Rb2AgCdF6 (space group I4/mmm) / r2SCAN / electrons per atom (filled shells, Rb 4p) 6.0 / band centre from the valence band top (filled shells, Rb 4p) -9.10 eV / electrons per atom (filled shells, Ag 4d) 9.3 / band centre from the valence band top (filled shells, Ag 4d) -2.75 eV / electrons per atom (filled shells, Cd 4d) 9.9 / band centre from the valence band top (filled shells, Cd 4d) -6.32 eV